A Sc–Y defect pair (Sc_Hf–Y_Hf) in ferroelectric orthorhombic HfO2 was studied in HSE06 hybrid DFT (remark: the host may rearrange around Sc_Hf–Y_Hf(+1); a lower state of Sc_Hf–Y_Hf(+1) may be missing; shallow levels aren't counted), where its highest stable charge state equals 1 e. A P–H defect pair (P_Si–H_i) in 3C-SiC (F-43m) was studied in HSE06 hybrid DFT (remark: shallow levels aren't counted), where its highest stable charge state equals 2 e and its lowest stable charge state equals 0 e.